[rev-vdW-DF2] CHC on the Al-precovered (15.6 atoms nm⁻²), Al/Ir-terminated IrAl(110) surface, surface cell area 1.02 nm²: work function change on adsorption = -0.14 eV, highest harmonic wavenumber of the adsorbate = 2951 cm-1